Calculated properties

Compound & Symmetry & Case & Method & Remark & Result & measured \\
\hline
LaB2 & I4/mmm & - & PW91 & - & volume per atom 19.0 Å³/atom & - \\
10H-ZnS & - & -1.6% biaxial strain in the (0001) plane & Stillinger-Weber (force field) & - & strain energy 3.923 meV per atom; average in-plane stress (σxx + σyy)/2 (tensile > 0) -2.231 GPa & - \\
tetragonal In8Pd2AuAg & P422 & - & PBE & doubtful & mean density of states in a window of roughly ±0.4 eV centred on EF 0.368 states/eV per atom & - \\
Se & P3121 & - & PBEsol & doubtful & isotropic aggregate VP 3.183 km/s & longitudinal speed of sound 3350 m/s (293 K) \\